First-principles data

At the r2SCAN on HSE06 geometries level, zirconium replacing aluminum next to calcium replacing aluminum in wurtzite AlN (space group P6₃mc, no. 186) (charge -1, spin 1/2, about Cs symmetry, nucleus: Al with 4 N at 1.84 to 1.90 Å, 3.21 Å from the atom with the most spin, mean of 2 alike) (remark: the sign means little, as η is near 1) shows a quadrupole coupling eQVzz/h of ²⁷Al of 2.24 MHz.

At the r2SCAN level, an O atom (bonded to 1 In and 3 Zn; 2.77 Å from the defect) at an O vacancy (charge 0; the missing O was bonded to 4 Zn; nearest metals Zn at 1.2 Å, Zn at 1.5 Å, Zn at 2.6 Å, Zn at 3.0 Å and Zn at 3.0 Å) in amorphous oxide of In and Zn in the atomic ratio 1:3 (remark: such values missed their lab check; a learned potential made the glass; it may ionize in a larger cell; includes a lasting rearrangement of the glass) shows a quadrupole coupling C_Q of ¹⁷O of 2.80 MHz and a field-gradient asymmetry η of 0.33.

At the r2SCAN molecular dynamics level, one impact of a neutral 25 eV Ar atom on α-cristobalite SiO2(101) with 4.9 Cl per nm² (incident along the normal, on a line that passes 1.52 Å from Cl 1.5 Å above the top and 1.48 Å from Si 0.5 Å below the top, slab at 0 K, depths below the host's highest atom, negative above it) (remark: one trajectory, not a mean) shows a kinetic energy of the projectile (at 34 fs) of 13.74 eV, a kinetic energy of the projectile (at 42 fs) of 13.30 eV, a kinetic energy of the projectile (at 58.5 fs) of 9.59 eV, a kinetic energy of the projectile (at 83.8 fs) of 4.22 eV, a kinetic energy of the projectile (at 115.4 fs) of 2.01 eV and a kinetic energy of the projectile (at 198.5 fs) of 0.36 eV.

According to r2SCAN, an O atom (bonded to 4 In; 2.75 Å from the defect) at an O vacancy (charge +2; the missing O was bonded to 4 In; nearest metals In at 2.2 Å, In at 2.4 Å, In at 2.7 Å, In at 2.8 Å and In at 3.5 Å) in amorphous In-Ga-Zn-O (In:Ga:Zn = 10:1:1) (remark: such values missed their lab check; a learned potential made the glass) has a quadrupole coupling C_Q of ¹⁷O of -1.09 MHz and a field-gradient asymmetry η of 0.55.

According to r2SCAN, Zn migration by the interstitial mechanism in ZrSi2 (space group Cmcm) (axes c < a < b) has a Bader charge of Zn (at the transition state) of -0.24 e, a magnetic moment of Zn (at the transition state) of 0 μB, a relaxation volume (at the transition state) of 18.1 Å³, a shortest Zn-Si distance (at the transition state) of 2.27 Å and a shortest Zn-Zr distance (at the transition state) of 2.70 Å.

According to RPBE//rev-vdW-DF2, the reaction RuCp2* → Ru(Cp)* + (Cp)* on Ru(0001) precovered with 3.8 CO per nm² (in-plane cell area 1.59 nm²) (remark: the saddle is mainly another motion than the bond's breaking; the clean surface's value is doubtful) has an energy of the transition state less that on the clean surface, both relative to the gas of 0.16 eV.

At the r2SCAN ΔSCF on r2SCAN+rVV10 geometries level, an N atom (bonded to 2 C and Ge; N-C 1.44 to 1.45 Å, N-Ge 1.82 Å; one of 2 alike) of intact adsorbed Ge(NMe2)4 on bare Cu(111) surface (coverage 1.14 × 10¹⁴ cm⁻²) (remark: its lab check passed, but had no case like this; the hole is probably overscreened in this small cell) shows a core-level N 1s binding energy (from the Fermi level, calibrated to one measured line) of 399.40 eV.

At the binary-encounter-Bethe (BEB) theory on G0W0 levels//ωB97X-D3(BJ) level, gaseous Ta(NtBu)(NH2)3 (name: triamido(tert-butylimido)tantalum) (remark: not checked against measurements) shows a peak total electron-impact ionization cross section of 28.8 Å² and an electron energy at the peak of the ionization cross section of 72 eV.

At the ωB97M(2) with measured sublimation enthalpies level, MoCl₅ + 5/8 Si₂H₆ → Mo + 5/4 SiCl₄ + 15/8 H₂ (solid Mo, all other species gaseous) (remark: the same calculation in ωB97M-V missed its lab check) shows a reaction enthalpy at 298 K of -4.70 eV.

At the PBE0-D3(BJ)/SMD//B3LYP-D4 level, hydrolytic cleavage of the silicon–germanium bond of the SiGe model compound Si(GeH₃)(OH)F-GeH₃ by H2O in an aqueous medium (pure water, 3 explicit water molecules added, via the associative pathway) (remark: this method missed its lab check) shows a Gibbs energy of the reactant complex relative to the separated reactants (25 °C) of 6.7 kJ/mol, a Gibbs energy of the first transition state relative to the separated reactants (Si-O forms and 2 H transfers, 25 °C) of 53.7 kJ/mol, a Gibbs energy of the first intermediate relative to the separated reactants (adduct, 25 °C) of 55.4 kJ/mol, a Gibbs energy of the second transition state relative to the separated reactants (Si-Ge breaks, 25 °C) of 66.0 kJ/mol, a Gibbs energy of the second intermediate relative to the separated reactants (with the bond broken and a new group on the center, 25 °C) of 42.9 kJ/mol and a Gibbs energy of the third transition state relative to the separated reactants (2 H transfers, 25 °C) of 43.1 kJ/mol.

At the r2SCAN+rVV10 level, a surface O atom (bonded to 2 Hf, and to Zn of the adsorbate; 0.3 Å below the adsorbate-free surface's top heavy atom) beside intact adsorbed ZnEt2 on fluorinated m-HfO₂(001) with 7.6 bridging F/nm² (coverage 0.95 × 10¹⁴ cm⁻²) (remark: one of several forms of this termination; the surface is metastable, as it has a lower form) shows a shortest bond length O-Hf of 1.97 Å, a longest bond length O-Hf of 1.98 Å and a bond length O-Zn (to the adsorbate) of 2.06 Å.

According to r2SCAN+rVV10, a neutral S atom on Si's site in H-covered Si(001)-2×1, strained by −3.0% in its plane (2.22 nm² cell) (remark: a carrier lies partly on the slab's underside) has a change in the cell's outward dipole (with S in the fourth atomic layer (under a dimer row), from the slab with S in the ninth atomic layer) of 0.18 e Å and a change in the cell's outward dipole (with S in the sixth atomic layer, from the slab with S in the ninth atomic layer) of 0.12 e Å.

According to binary-encounter-Bethe (BEB) theory on G0W0 levels//ωB97X-D3(BJ), gaseous Al(O2CH)3 (name: tris(formato)aluminium) (remark: not checked against measurements) has an electron-impact ionization rate coefficient (Maxwellian electrons, kT = 2 eV) of 1.4e-16 m³/s, an electron-impact ionization rate coefficient (Maxwellian electrons, kT = 3 eV) of 1.6e-15 m³/s, an electron-impact ionization rate coefficient (Maxwellian electrons, kT = 5 eV) of 1.4e-14 m³/s and an electron-impact ionization rate coefficient (Maxwellian electrons, kT = 10 eV) of 8.9e-14 m³/s.

At the r2SCAN+rVV10 level, one Cl atom on free-standing monolayer h-BN with a four-atom hole (one N and its three neighbours) whose 6 rim atoms are replaced by O (at the transition state for passing through) shows a harmonic wavenumber of the guest with the sheet held still (highest mode) of 233 cm-1, a harmonic wavenumber of the guest with the sheet held still (2nd highest mode) of 222 cm-1 and a harmonic wavenumber of the guest with the sheet held still (3rd highest mode, negative if imaginary) of -114 cm-1.

According to r2SCAN with semicore states, the 24 Zn atoms in amorphous oxide of Ga and Zn in the atomic ratio 2:1 (pristine, quenched model 5) (remark: such values missed their lab check; a learned potential made the glass) has a mean size of the quadrupole coupling C_Q of ⁶⁷Zn (over all) of 24.3 MHz, a mean size of the quadrupole coupling C_Q of ⁶⁷Zn (over the 20 bonded to 4 O) of 24.4 MHz and a mean size of the quadrupole coupling C_Q of ⁶⁷Zn (over the 3 bonded to 5 O) of 24.6 MHz.

According to RPBE//rev-vdW-DF2, CH₃ on the Si-terminated tetragonal WSi₂(112) surface at an initial Br coverage of 6.4 atoms/nm² (in-plane cell area 1.24 nm²) (remark: the same calculation in rev-vdW-DF2 missed its lab check on clean surfaces; the surface itself rearranges; the layer rearranges into a higher form than its reference, and a lower one may exist; the layer has a lower arrangement that the search missed) has an adsorption energy (negative if bound) of -1.19 eV and a change in adsorption energy from the clean surface (positive if weaker) of 1.35 eV.

According to r2SCAN, interfacial B at coincident Ir(111)/TiN(001) (most stable site, solute coverage 1 atom per 1.02 nm², 16:11 coincidence cell, 4.3° rotation, TiN strained 3.6% and 0.3%) (remark: an idealized interface, with no sites tried inside the TiN) has a shortest B-N distance from the solute of 1.42 Å, a Bader charge of the B solute of 0.95 e and a Voronoi volume of the B solute of 8.9 Å³.

According to RPBE on rescaled r2SCAN geometries, the Mn-Mn pair (Mn on Al's site) in Al (space group Fm-3m) (108-site supercell, 3.96 Å apart, on lattice sites 3.99 Å apart, sharing 4 host neighbours, parallel moments) (remark: the same calculation in r2SCAN missed its lab check on indium's pairs in Cu and Ag; may not be converged with the k-mesh) has a binding energy (positive if they attract) of 0.023 eV.

At the r2SCAN+rVV10//rev-vdW-DF2 level, oxygen loss from adsorbed N₂O (N₂O* → N₂* + O*) on the Ir(111) slab carrying 1.9 preadsorbed C5H4Me groups per nm² (in-plane cell area 1.61 nm²) (remark: not checked against measurements) shows a reaction energy (each species adsorbed separately) of -2.18 eV.

According to HSE06 ΔSCF on r2SCAN geometries, sulfur replacing phosphorus next to beryllium replacing indium in zinc-blende InP (charge 0, atom: Be with 3 P at 2.22 Å and 1 S at 2.36 Å, part of the defect) (remark: such values missed their lab check, which had only other elements; one k-point can split like atoms by about 0.3 eV) has a core-level Be 1s binding-energy shift (relative to Be on In's site at charge -1) of 0.79 eV.

According to r2SCAN+rVV10, a C atom (bonded to 2 C and N) of intact adsorbed aniline on α-Al₂O₃(11̄02) after hydroxylation, with 4.1 OH/nm² in terminal and 4.1 OH/nm² in bridging positions (coverage 0.82 × 10¹⁴ cm⁻²) has a bond length C-C of 1.39 Å, a bond length C-N of 1.43 Å and a height above the adsorbate-free surface's top heavy atom of 1.3 Å.

At the one-shot HSE06 on r2SCAN+rVV10 orbitals and geometries level, a free-standing (100) slab of polar orthorhombic (Pca21) Hf₀.₅Zr₀.₅O₂ with 3 cation layers (P ∥ c, alternating Hf/Zr planes, unpassivated) (remark: not checked against measurements; it may have no barrier to the lower form; only metastable) shows a surface energy (mean of both faces) of 1.84 J/m² and an energy relative to the bulk monoclinic (P21/c) phase of 1043.4 meV per cation.

According to RPBE//rev-vdW-DF2, Ta(CH₃)₃Cl₂(ads) → Ta(CH₃)₂Cl₂(ads) + CH₃(ads) on Al₃Ta(110) (Al termination, Al precoverage 17.2 nm⁻²) (in-plane cell area 1.4 nm²) (remark: DFT didn't follow the whole path; the reactant is unbound in this method, so this means little) has an activation barrier from the adsorbed reactant of 1.16 eV.

At the rev-vdW-DF2 level, atomic H adsorbed on Al-terminated RuAl(100) precovered with 20.5 H per nm² (1.07 nm² cell) (remark: this method missed its lab check on clean surfaces) shows a formation energy (against H2(g)) of -0.09 eV and a change in adsorption energy from the clean surface (positive if weaker) of 0.11 eV.